DFT results

Q: What does r2SCAN give for Ba$_3$Bi$_2$O$_6$ (I4/mmm, no. 139)?
A: The modulus of rigidity is 32 GPa and the elastic modulus (E) is 85 GPa.

Task: estimate the r2SCAN result for ZnGe3Si4As2 (I-4m2).
Answer: modulus of rigidity 56 GPa and elastic modulus (E) 137 GPa

Task: estimate the r2SCAN+rVV10 result for MoTe$_2$ (molybdenum ditelluride) (R$\bar{3}$m, no. 166).
Answer: modulus of rigidity 23 GPa and elastic modulus (E) 57 GPa

Q: What does r2SCAN give for Zn$_2$AlPN$_4$ (I$\bar{4}$, no. 82)?
A: The modulus of rigidity is 116 GPa and the elastic modulus (E) is 293 GPa.

Task: estimate the r2SCAN+rVV10 result for NaLiTe (Pnma, no. 62).
Answer: modulus of rigidity 17 GPa and elastic modulus (E) 43 GPa

Q: What does r2SCAN+rVV10 give for NbPTe (Immm, no. 71)?
A: The modulus of rigidity is 65 GPa and the elastic modulus (E) is 158 GPa.

Q: What does r2SCAN give for CoAl$_3$ (P6$_3$/mmc, no. 194)?
A: The modulus of rigidity is 80 GPa and the elastic modulus (E) is 202 GPa.

Q: What does r2SCAN+rVV10 give for SnSb$_2$ (Cmmm, no. 65)?
A: The modulus of rigidity is 30 GPa and the elastic modulus (E) is 77 GPa.

Q: What does r2SCAN give for LiSc$_2$InS$_4$ (R$\bar{3}$m, no. 166)?
A: The modulus of rigidity is 34 GPa and the elastic modulus (E) is 85 GPa.

Q: What does PBEsol give for Ta2Fe4GaAl (P4/mmm)?
A: The modulus of rigidity is 143 GPa and the elastic modulus (E) is 358 GPa.

Task: estimate the PBEsol result for NiZnAl$_4$ (R$\bar{3}$m, no. 166).
Answer: modulus of rigidity 49 GPa and elastic modulus (E) 126 GPa

Q: What does r2SCAN+D4 give for C$_2$H$_6$B$_2$F$_2$ (P$\bar{1}$, no. 2)?
A: The modulus of rigidity is 4 GPa and the elastic modulus (E) is 11 GPa.

Q: What does r2SCAN+rVV10 give for Tl$_2$TaNb$_2$S$_6$ (R32, no. 155)?
A: The modulus of rigidity is 37 GPa and the elastic modulus (E) is 93 GPa.

Q: What does r2SCAN+U give for Cs$_4$FeRuO$_6$ (C2, no. 5)?
A: The modulus of rigidity is 19 GPa and the elastic modulus (E) is 51 GPa.

Task: estimate the r2SCAN result for NiAs-type beryllium telluride (P6$_3$/mmc, no. 194).
Answer: modulus of rigidity 15 GPa and elastic modulus (E) 41 GPa

Task: estimate the r2SCAN result for stannite CuZn$_2$GaSe$_4$.
Answer: modulus of rigidity 31 GPa and elastic modulus (E) 81 GPa

Task: estimate the r2SCAN+U result for Cu$_3$Mn$_3$O$_8$ (P4$_3$2$_1$2, no. 96).
Answer: modulus of rigidity 52 GPa and elastic modulus (E) 140 GPa

Task: estimate the r2SCAN+rVV10 result for Fe$_2$RuTe$_3$Se$_3$ (P2$_1$2$_1$2$_1$, no. 19).
Answer: modulus of rigidity 93 GPa and elastic modulus (E) 221 GPa

Task: estimate the r2SCAN result for Cu$_3$Al$_2$ (P$\bar{3}$m1, no. 164).
Answer: modulus of rigidity 55 GPa and elastic modulus (E) 144 GPa
Experimentally, Cu3Al2 (δ) has a Young's modulus of 174.4 GPa (nanoindentation).

Task: estimate the r2SCAN+rVV10 result for LiBiSe$_2$ (R$\bar{3}$m, no. 166).
Answer: modulus of rigidity 26 GPa and elastic modulus (E) 64 GPa

Task: estimate the r2SCAN result for Cs$_2$Se$_2$S (Pmc2$_1$, no. 26).
Answer: modulus of rigidity 4 GPa and elastic modulus (E) 11 GPa

Q: What does r2SCAN give for Ti$_4$N$_4$IBr$_3$ (P4mm, no. 99)?
A: The modulus of rigidity is 19 GPa and the elastic modulus (E) is 46 GPa.

Q: What does r2SCAN give for SrC3I (P21/m)?
A: The modulus of rigidity is 41 GPa and the elastic modulus (E) is 97 GPa.

Task: estimate the r2SCAN result for CaGa$_2$O$_4$ (calcium gallate) (Pna2$_1$, no. 33).
Answer: modulus of rigidity 41 GPa and elastic modulus (E) 107 GPa